Simulation summary

- S at the Σ7 (321)[-111] symmetric tilt grain boundary in fcc Cu, substituting on the most open Cu site, one solute atom per 0.96 nm²: DFT-r2SCAN (remark: this method missed its lab check) segregation energy from a substitutional site in bulk Cu (negative if bound) -0.45 eV